Simulation summary

pristine NiAl(110), surface Ni atom (bonded to 6 Al and 4 Ni, and to Br of the adsorbate; 0.2 Å below the adsorbate-free surface's top heavy atom; one of 2 alike) beside adsorbed atomic Br, areal coverage of 1.08 per square nanometer by PBEsol ΔSCF on r2SCAN+rVV10 geometries (remark: its lab check passed, but had no case like this) → core-level Ni 2p3/2 binding energy (from the Fermi level, calibrated to one measured line) 852.49 eV, core-level Ni 2p3/2 binding-energy shift (relative to the substrate's own line) -0.38 eV